First-principles data

4H-CSi, P–N complex (P$_{\mathrm{Si}}$–N$_{\mathrm{i}}$), 4H polytype, charge +1, spin 1/2, on the quasi-cubic site of Si, about C1 symmetry, nucleus: C with 1 P at 1.80 Å and 3 Si at 1.88 to 1.93 Å, 2.72 Å from the atom with the most spin; DFT-HSE06; ¹³C hyperfine tensor eigenvalue with the smallest absolute value 14.9 MHz; A(¹³C) principal value (second largest in magnitude) 15.0 MHz; principal ¹³C hyperfine coupling constant of largest magnitude 24.7 MHz; core-polarization contribution to the ¹³C isotropic hyperfine coupling constant -2.69 MHz
cubic diamond (C), N at a substitutional site, charge 0, spin 1/2, about C3v symmetry, nucleus: C with 4 C at 1.48 to 1.54 Å, 1.48 Å from the atom with the most spin, mean of 3 alike; DFT-HSE06; ¹³C hyperfine tensor eigenvalue with the smallest absolute value -23.5 MHz; A(¹³C) principal value (second largest in magnitude) -25.8 MHz; principal ¹³C hyperfine coupling constant of largest magnitude -26.8 MHz; core-polarization contribution to the ¹³C isotropic hyperfine coupling constant 3.32 MHz